{"formula": "LiNbIrTl", "sg": "F-43m, No. 216", "xc": "r2SCAN meta-GGA", "remark": "without LO-TO splitting", "highest-frequency Γ mode without LO–TO splitting [1/cm]": 379}
{"formula": "B2PN", "sg": "Cmm2", "case": "Pmm2 order with 67% unlike pairs", "xc": "RPA@r2SCAN", "total energy with respect to the Amm2-ordered phase [meV per atom]": 4.617}
{"formula": "PNO2F6", "sg": "C2/m, No. 12", "xc": "DFT-LDA", "computed band-gap energy [eV]": 3.4}
{"formula": "Cu7Ag2", "sg": "P-31m, No. 162", "xc": "DFT (PBEsol)", "ΔH_f [eV per atom]": 0.1}
{"formula": "GaB4N2P3", "sg": "R3m, No. 160", "xc": "rev-vdW-DF2", "mean atomic volume [Å3/atom]": 11}
{"formula": "beta-SrSi2", "sg": "I41/amd", "xc": "r2SCAN+D3(BJ)", "density of electronic states g(E) within roughly 0.2 eV on either side of the Fermi level [states/eV per atom]": 0.266}
{"formula": "monoclinic Ga2S3", "sg": "Cc, No. 9", "case": "ε_biax = +3.6% in the (001) plane", "xc": "HSE06 hybrid DFT", "effective mass of electrons [m₀]": 0.30}
{"formula": "SnO2", "sg": "I-42d, No. 122", "xc": "DFT (PBEsol)", "bulk elastic modulus [GPa]": 12, "experiment": "SnO2 (P42/mnm): bulk modulus = 205 GPa"}